LDA run on 33R-SiC (R3m), -2% uniaxial strain along [1-100] finished: average electron effective mass = 0.48 m_e; vs measured: unstrained SiC (phase not stated): electron mass = 0.6 m_e (mean value)
r2SCAN run on Zn3V2O8 (Cmce), +1.6% biaxial strain in the (100) plane (remark: doubtful) finished: average electron effective mass = 3.44 m_e